NbCr (Pm-3m), (110) surface, 6.5 Å film by DFT (r2SCAN) -> net magnetic moment 0.9 μB/atom
Ga7P6Sb (R3m), neutral P vacancy (site 4 of 6), relative to the pure elements, supercell of 42 atoms by r2SCAN+D3(BJ) -> formation energy 3.9 eV
Nb5AlSn2 (C2/c), Ta on the Nb site (15-fold site), 1-in-20 replacement by DFT (r2SCAN) (remark: doubtful: the cells may differ in a second way, such as a distortion that only some of them made, so their differences needn't come from the stated change) -> lattice constant a 11.89 Å, lattice constant b 10.68 Å, lattice constant c 5.185 Å
In7Sn2 (P-31m), neutral In vacancy (next to 6 In and 6 Sn), supercell of 27 atoms, under indium-rich conditions by MS-PBEl (remark: doubtful: it includes the strain energy of another functional's geometry) -> formation energy 0.2 eV
AmSb (R-3m), Ga substituting for Sb, 1 in 14 by DFT (PBEsol) -> substitution energy 1.7 eV
Y4Hf2As5P (Cm) by DFT (r2SCAN) -> mean distance from Hf to its 6 nearest neighbours 2.729 Å
Hf2Nb3C5 (C2/m) by DFT (PBEsol) -> density of states within about 0.4 eV of the Fermi level 0.296 states/eV per atom
Sr2MgIn2 (P4/mbm), Sn on the In site, 1-in-12 replacement by SevenNet-0 (machine-learned potential) -> substitution energy -0.5 eV
Hf2Pt3 (Fmmm) by DFT (r2SCAN) -> density of states within about 0.4 eV of the Fermi level 0.433 states/eV per atom
PdAu2In (P4/mmm), Pt on the Au site, 1-in-16 replacement by HISS -> density of states within about 0.4 eV of the Fermi level 0.310 states/eV per atom
TiAuAl (I4mm) by EAM (force field) (remark: doubtful: it relaxed to a cell whose proportions differ from the given one's by over 8%) -> lowest optical phonon at the zone centre (negative if imaginary) 96.16 cm⁻¹
Ti3TaCoAl5 (P4mm), (110) surface, 5.9 Å film by hybrid DFT (HSE06) (remark: doubtful: the cells may be in different spin or electronic states, so their differences needn't come from the stated change) -> work function 4.2 eV
Sr2Pd4GeAs3 (P-4m2), neutral Pd vacancy (site 3 of 3), 30-atom cell, from the pure elements by hybrid DFT (HSE06) (remark: doubtful: it includes the strain energy of another functional's geometry) -> formation energy 1.7 eV
Y6SiTe3S2 (C2/m) by DFT (r2SCAN) -> formation energy -1.8 eV/atom
MoSeTe (Pnnm) by OFR2 (remark: doubtful: it includes the strain energy of another functional's geometry) -> formation energy -0.5 eV/atom
ScSe (P-6m2) by DFT (r2SCAN) -> density of states within about 0.4 eV of the Fermi level 1.009 states/eV per atom